DFT results

| Compound | Symmetry | System | Functional | Mean distance to the nearest neighbour [Å] | Distance between the film's outermost nuclei [Å] | Shortest distance between two atoms [Å] |
|---|---|---|---|---|---|---|
| WSiGe | Pmmn, no. 59 | (010) slab, 12.1 Å film | DFT-PBE | 2.618 | 11.10 | 2.509 |